Calculated properties

- amorphous indium gallium zinc oxide with an atomic ratio of In:Ga:Zn = 1:4:1, 12 Zn atoms, defect-free, quenched sample 6: r²SCAN (remark: not checked against measurements; a learned potential made the glass) σ of the initial-state Zn 1s CLS over atoms 0.26 eV, minimum initial-state ΔBE(Zn 1s) referenced to the average BE -0.52 eV, largest upward shift of the Zn 1s core-level binding energy from its site-averaged value (initial-state model) 0.55 eV